Simulation summary

rev-vdW-DF2 on r2SCAN+rVV10 geometries run on borophosphosilicate glass with three B and two P to 14 Si (modelled as Si28B6P4O75), reaction P=O + HCl → P(Cl)-OH of one molecule with one P=O bond, at one 1.45 Å bond picked for a low transition state, with the attacked P bonded to 4 O, and the double bond's O to 1 P (remark: not checked against measurements; the glass is a bond-switching model) finished: E(pre-reaction complex) − E(empty glass) − E(free molecule) = -0.43 eV